At the PBE level, delta-Pd₂Al₃ shows a theoretical band gap of 0.00 eV.
According to PET-OMat-S (machine-learned potential), FeMnNi [I4mm] (remark: not the ground state) has a bulk modulus of 101 GPa.